Crystal & Symmetry & Case & Theory & Remark & Result & experiment \\
\hline
orthorhombic Ta$_{2}$Co$_{2}$AlAs & Pmn2$_{1}$, orthorhombic & - & HSE06 & - & density 10.70 g/cc; avg. NN distance r$_{NN}$ 2.418 Å & - \\
orthorhombic Sr$_{2}$PdPtAu$_{2}$Al$_{4}$ & Amm2, orthorhombic & - & r2SCAN & - & density 7.818 g/cc; avg. NN distance r$_{NN}$ 2.683 Å; unit-cell edge length a 6.038 Å; unit-cell parameter b 6.042 Å; c-axis lattice parameter 11.39 Å; average distance from the Sr site to its 16 nearest neighbors 3.453 Å & - \\
Ni5PbAs & P4/mmm & - & r2SCAN & - & density 10.32 g/cc; avg. NN distance r$_{NN}$ 2.423 Å; unit-cell edge length a 3.777 Å; c-axis lattice parameter 6.495 Å; average distance from the Pb site to its 12 nearest neighbors 2.673 Å & - \\
cubic BaWO$_{3}$ & Pm-3m, cubic & - & PBEsol & - & density 9.411 g/cc; avg. NN distance r$_{NN}$ 2.178 Å; unit-cell edge length a 4.024 Å; average distance from the Ba site to its 12 nearest neighbors 2.845 Å & - \\
trigonal Mn$_{2}$Pd$_{5}$Co & P3m1, trigonal & - & r2SCAN & - & density 9.959 g/cc; avg. NN distance r$_{NN}$ 2.632 Å; unit-cell edge length a 2.794 Å; c-axis lattice parameter 17.29 Å; average distance from the Pd site to its 12 nearest neighbors 2.774 Å & - \\
tetragonal Sr$_{3}$HfFe$_{2}$O$_{9}$ & P4/mmm, tetragonal & - & r2SCAN & - & density 6.302 g/cc; avg. NN distance r$_{NN}$ 2.092 Å; unit-cell edge length a 3.973 Å; c-axis lattice parameter 11.64 Å; average distance from the Hf site to its 6 nearest neighbors 2.017 Å & - \\
K2AlGaSe4 & C2 & C2 order with 33% unlike pairs & HSE06 & - & density 3.272 g/cc; avg. NN distance r$_{NN}$ 2.642 Å; unit-cell edge length a 10.88 Å; unit-cell parameter b 11.02 Å; c-axis lattice parameter 12.80 Å; cell angle beta (conventional cell) 103.5 degrees & - \\
monoclinic cesium hexabromotantalate(V) & C2/m, monoclinic & - & HSE06 & - & density 3.932 g/cc; avg. NN distance r$_{NN}$ 2.678 Å; unit-cell edge length a 11.23 Å; unit-cell parameter b 8.105 Å; c-axis lattice parameter 9.086 Å; cell angle beta (conventional cell) 125.9 degrees & - \\
orthorhombic LaRuC$_{2}$ & Amm2, orthorhombic & - & r2SCAN & - & density 7.201 g/cc; avg. NN distance r$_{NN}$ 1.909 Å; unit-cell edge length a 4.092 Å; unit-cell parameter b 4.749 Å; c-axis lattice parameter 6.265 Å; minimum distance from Ru to any other atom 2.019 Å & - \\
purple plague (AuAl2) & Fm-3m & +1% uniaxial strain along [110] & r2SCAN & - & density 7.673 g/cc; avg. NN distance r$_{NN}$ 2.600 Å; shortest Al nearest-neighbour distance 2.600 Å; distance from aluminum to the furthest atom in its first coordination sphere 2.606 Å; strain averaged over the two transverse directions -0.344 % & unstrained AuAl2 (fcc, Fm-3m): density 7.71 g/cm³ (X-ray density from lattice constant) \\
tetragonal GeCl$_{2}$F & I4/mmm, tetragonal & - & HSE06 & - & density 2.767 g/cc; avg. NN distance r$_{NN}$ 2.104 Å; unit-cell edge length a 6.968 Å; c-axis lattice parameter 8.035 Å; average distance from the Ge site to its 2 nearest neighbors 2.009 Å & - \\
monoclinic NbCo$_{2}$ & C2/m, monoclinic & - & PBEsol & - & density 9.453 g/cc; avg. NN distance r$_{NN}$ 2.503 Å; unit-cell edge length a 8.047 Å; unit-cell parameter b 3.721 Å; c-axis lattice parameter 5.110 Å; cell angle beta (conventional cell) 104.6 degrees & - \\
trigonal Pb$_{3}$ZnSeTe$_{3}$ & P3m1, trigonal & - & r2SCAN & - & density 6.067 g/cc; avg. NN distance r$_{NN}$ 2.864 Å; unit-cell edge length a 4.372 Å; c-axis lattice parameter 18.99 Å; average distance from the Pb site to its 4 nearest neighbors 3.128 Å & - \\
Ti2MoRh & P4/mmm & P4/mmm order with 67% unlike pairs & r2SCAN & - & density 8.104 g/cc; avg. NN distance r$_{NN}$ 2.696 Å & - \\
orthorhombic BaCd$_{3}$O$_{4}$ & Cmmm, orthorhombic & - & r2SCAN & - & density 7.475 g/cc; avg. NN distance r$_{NN}$ 2.404 Å; unit-cell edge length a 6.945 Å; unit-cell parameter b 9.840 Å; c-axis lattice parameter 3.501 Å; average distance from the Cd site to its 6 nearest neighbors 2.427 Å & - \\
V2Ni3 & I4/mmm & - & r2SCAN & - & density 8.126 g/cc; avg. NN distance r$_{NN}$ 2.494 Å; unit-cell edge length a 2.501 Å; c-axis lattice parameter 18.16 Å; average distance from the Ni site to its 12 nearest neighbors 2.518 Å & - \\
BiSbS4 & P1 & P1 order with 60% unlike pairs & r2SCAN+D3(BJ) & - & density 5.321 g/cc; avg. NN distance r$_{NN}$ 2.379 Å; unit-cell edge length a 7.937 Å; unit-cell parameter b 8.047 Å; c-axis lattice parameter 9.522 Å & - \\
orthorhombic La$_{2}$S$_{2}$HF & Pmmn, orthorhombic & - & HSE06 & - & density 5.339 g/cc; avg. NN distance r$_{NN}$ 2.552 Å & - \\
trigonal Ir$_{5}$Ru$_{7}$ & P3m1, trigonal & - & PBEsol & - & density 16.94 g/cc; avg. NN distance r$_{NN}$ 2.636 Å; unit-cell edge length a 2.709 Å; c-axis lattice parameter 25.73 Å; average distance from the Ru site to its 12 nearest neighbors 2.675 Å & - \\
triclinic BeCu$_{2}$ZrS$_{4}$ & P1, triclinic & - & HSE06 & - & density 4.165 g/cc; avg. NN distance r$_{NN}$ 2.177 Å; unit-cell edge length a 6.044 Å; unit-cell parameter b 6.321 Å; c-axis lattice parameter 7.422 Å & - \\
rhombohedral CaPdSnGe & R3m, rhombohedral & - & r2SCAN & - & density 5.938 g/cc; avg. NN distance r$_{NN}$ 2.729 Å; unit-cell edge length a 4.405 Å; c-axis lattice parameter 16.86 Å; average distance from the Sn site to its 3 nearest neighbors 2.637 Å & - \\
CuAl6Sb2 & P-62m & - & r2SCAN & - & density 4.475 g/cc; avg. NN distance r$_{NN}$ 2.589 Å; unit-cell edge length a 7.134 Å; c-axis lattice parameter 3.949 Å; average distance from the Al site to its first coordination shell 2.945 Å & - \\
tetragonal Ba$_{2}$MnSe$_{4}$ & I4/mmm, tetragonal & - & r2SCAN & not the ground state & density 5.372 g/cc; avg. NN distance r$_{NN}$ 2.726 Å; unit-cell edge length a 4.962 Å; c-axis lattice parameter 16.20 Å; average distance from the Se site to its first coordination shell 2.511 Å & - \\
tetragonal PtAl$_{4}$Pb & P4/mmm, tetragonal & - & r2SCAN & - & density 6.950 g/cc; avg. NN distance r$_{NN}$ 2.604 Å; unit-cell edge length a 4.269 Å; c-axis lattice parameter 6.689 Å; average distance from the Pb site to its 8 nearest neighbors 2.897 Å & - \\
Co4IrPtNi2Al8 & Fmm2 & - & r2SCAN & - & density 8.104 g/cc; avg. NN distance r$_{NN}$ 2.464 Å; unit-cell edge length a 5.840 Å; unit-cell parameter b 8.200 Å; c-axis lattice parameter 16.37 Å; average distance from the Co site to its first coordination shell 2.600 Å & - \\
rhombohedral CdLi$_{4}$As$_{2}$ & R-3m, rhombohedral & - & PBEsol & - & density 4.125 g/cc; avg. NN distance r$_{NN}$ 2.613 Å; unit-cell edge length a 4.357 Å; c-axis lattice parameter 21.30 Å; average distance from the Li site to its 14 nearest neighbors 3.061 Å & - \\
C3H3BrN2S3 & P21/m & - & HSE06+D3 & - & density 1.942 g/cc; avg. NN distance r$_{NN}$ 1.374 Å; unit-cell edge length a 7.125 Å; unit-cell parameter b 7.106 Å; c-axis lattice parameter 8.329 Å; cell angle beta (conventional cell) 99.62 degrees & - \\
monoclinic La$_{2}$WO$_{6}$ & C2/m, monoclinic & - & PBEsol & - & density 7.215 g/cc; avg. NN distance r$_{NN}$ 2.075 Å; unit-cell edge length a 16.27 Å; unit-cell parameter b 3.863 Å; c-axis lattice parameter 8.318 Å; cell angle beta (conventional cell) 100.9 degrees & - \\
MgMn3SeSTe2 & Cm & - & HSE06 & - & density 4.058 g/cc; avg. NN distance r$_{NN}$ 2.569 Å; unit-cell edge length a 14.31 Å; unit-cell parameter b 4.319 Å; c-axis lattice parameter 7.482 Å; cell angle beta (conventional cell) 100.5 degrees & - \\
orthorhombic Fe$_{3}$Se & Cmcm, orthorhombic & - & r2SCAN & - & density 7.249 g/cc; avg. NN distance r$_{NN}$ 2.436 Å; unit-cell edge length a 3.176 Å; unit-cell parameter b 10.25 Å; c-axis lattice parameter 6.939 Å; average distance from the Fe site to its first coordination shell 2.664 Å & - \\
AlB3N4 & Amm2 & - & r2SCAN & - & density 3.280 g/cc; avg. NN distance r$_{NN}$ 1.581 Å; unit-cell edge length a 2.669 Å; unit-cell parameter b 6.501 Å; c-axis lattice parameter 6.737 Å; average distance from the Al site to its 4 nearest neighbors 1.792 Å & - \\
GaSeF & C2/m & - & r2SCAN+D3(BJ) & - & density 4.867 g/cc; avg. NN distance r$_{NN}$ 2.039 Å; unit-cell parameter b 3.747 Å; c-axis lattice parameter 5.354 Å; cell angle beta (conventional cell) 113.5 degrees; average distance from the Ga site to its first coordination shell 1.834 Å & - \\